First-principles data

r2SCAN+rVV10 predicts that the reaction Si-H + HCl → Si-Cl + H2 of one molecule with one Si-H bond in amorphous SiC:H dielectric whose H atomic fraction is 42% (represented by Si40C44H60) (at one 1.48 Å bond picked as typical, with the attacked Si bonded to H at 1.48, C at 1.92, C at 1.93 and C at 2.03 Å, and the leaving H to 1 Si, with the molecule beside it, before it reacts) (remark: the glass is a bond-switching model) has a Si(attacked)–H(leaving) distance of 1.49 Å, a distance between the attacked Si and the Cl of the molecule of 4.84 Å, a Cl(molecule)–H(transferred) distance of 1.32 Å and a leaving-H to transferred-H distance of 2.83 Å.